Simulation summary

| compound | space group | system | theory | remark | result |
|---|---|---|---|---|---|
| titanium(III) nitride | No. 225 | interstitial Cl, host N forced off its site and replaced there by Cl, exposed to 1 bar HCl + 1 bar H2, compound formation suppressed | RPBE on rescaled r²SCAN geometries | not checked against measurements; the small cell strains the interstitial, raising its energy | log10 of the solubility in Cl atoms per host atom (100 °C) -127.9; log10 of the solubility in Cl atoms per host atom (400 °C) -72.9; log10 of the solubility in Cl atoms per host atom (800 °C) -47.3 |
| one W atom on free-standing monolayer 1H-MoS2 with two neighbouring empty S columns | - | - | RPBE on r²SCAN+rVV10 geometries | the same calculation in r2SCAN+rVV10 missed its lab check | binding energy (at its deepest site, against the free atom, positive if bound) 5.79 eV; energy relative to the free atom (at the transition state for passing through) -3.58 eV; energy relative to an adatom on the pristine sheet (at its deepest site) -4.49 eV; energy relative to an adatom on the pristine sheet (at the transition state for passing through) -2.28 eV |
| rhodium monosilicide | No. 198 | substitutional O (O_Si) in the off-centre configuration | r²SCAN + defect scattering theory | not checked against measurements; only the initial slope, as a whole at.% may add far less | residual resistivity in the dilute limit 530 μΩ cm per at.% |
| (101) surface of α-cristobalite SiO2 with 4.9 single Si-OH groups per nm² | - | reaction O-H* + MoO2Cl2 → O-MoO2Cl* + HCl at a full inhibitor layer of (dimethylamino)trimethylsilane (bound by SiMe3(NMe2) + H* → SiC3H9* + C2H7N; 2.5 per nm²), less one molecule per cell,, surface cell area 1.63 nm² | r²SCAN+rVV10 | - | Bader charge of the reacting O atom at the transition state -1.38 e; Bader charge of the reacting H atom at the transition state 0.49 e; Bader charge of the reacting Mo atom at the transition state 2.57 e; Bader charge of the reacting Cl atom at the transition state -0.48 e |